First-principles data

Q: What does RPBE give for the (001) surface plane of orthorhombic Ti₆Ge₅ (Ibam)?
A: The adsorption energy of N by RPBE is -1.27 eV.

Task: estimate the RPBE result for the (0001) surface plane of Zr₂InC MAX phase.
Answer: adsorption energy of N by RPBE -2.31 eV

Task: estimate the RPBE result for the (101) surface plane of orthorhombic Sr₃Pd₂Cu (Pnma).
Answer: adsorption energy of N by RPBE 0.35 eV

Q: What does RPBE give for orthorhombic SrCu₃Ga₂ (Cmcm)?
A: The adsorption energy of N by RPBE is 0.51 eV.

Task: estimate the RPBE result for the (112̄0) surface plane of trigonal SrGaAs (P3m1).
Answer: adsorption energy of N by RPBE 0.98 eV

Q: What does RPBE give for the (151) surface plane of orthorhombic TiGaSi (Cmcm)?
A: The adsorption energy of N by RPBE is -1.04 eV.

Task: estimate the RPBE result for the (041) surface plane of orthorhombic ZnGa (Cmcm) (remark: relaxed again to a volume 11% larger than its try's).
Answer: adsorption energy of N by RPBE 0.80 eV

Q: What does RPBE give for the (011) surface plane of orthorhombic Er₆CoTe₂ (Amm2)?
A: The adsorption energy of N by RPBE is -2.85 eV.

Task: estimate the RPBE result for the (001) surface plane of tetragonal CaFe₂P₂ (I4/mmm) (remark: relaxed again to a c axis 9% shorter than its try's).
Answer: adsorption energy of N by RPBE 0.36 eV

Q: What does RPBE give for WC-type ruthenium monoboride?
A: The adsorption energy of N by RPBE is -0.01 eV.

Task: estimate the RPBE result for the (131) surface of Mn3Al2Ge (Cmmm).
Answer: adsorption energy of N by RPBE -0.35 eV

Q: What does RPBE give for the (101) surface plane of monoclinic Mn₃CoP₄ (Pm)?
A: The adsorption energy of N by RPBE is 0.25 eV.

Q: What does RPBE give for the (100) surface of Ca3InO (Pm-3m)?
A: The adsorption energy of N by RPBE is -0.78 eV.

Q: What does RPBE give for the (010) surface of CrB-type YGe (Cmcm)?
A: The adsorption energy of N by RPBE is -0.28 eV.

Task: estimate the RPBE result for tetragonal Sc₅GaS₄ (I4/m).
Answer: adsorption energy of N by RPBE -0.09 eV

Task: estimate the RPBE result for the (010) surface of Ca2AuN (Cmcm).
Answer: adsorption energy of N by RPBE 1.61 eV

Task: estimate the RPBE result for the (102) surface plane of tetragonal CdIn₂GeAs₄ (I4̄2m).
Answer: adsorption energy of N by RPBE 1.99 eV

Q: What does RPBE give for the (100) surface of SrCu2Ga3 (Cmcm)?
A: The adsorption energy of N by RPBE is -0.59 eV.

Task: estimate the RPBE result for the (010) surface plane of monoclinic Sc₅SiTe₅ (C2/m).
Answer: adsorption energy of N by RPBE -0.54 eV

Task: estimate the RPBE result for the (112) surface of Ca3Au4In7 (C2/m).
Answer: adsorption energy of N by RPBE 0.80 eV

Task: estimate the RPBE result for the (100) surface of Y4GeS3 (I4/mmm).
Answer: adsorption energy of N by RPBE 0.21 eV

Task: estimate the RPBE result for monoclinic Hf₅TaC₆ (C2/m) (remark: +0.25 eV on another face).
Answer: adsorption energy of N by RPBE 0.01 eV

Task: estimate the RPBE result for the (101̄7) surface plane of rhombohedral Sc₄SeS₂ (R3̄m).
Answer: adsorption energy of N by RPBE -2.73 eV

Q: What does RPBE give for the (001) surface of CuMnTiS4 (Imma)?
A: The adsorption energy of N by RPBE is 1.33 eV.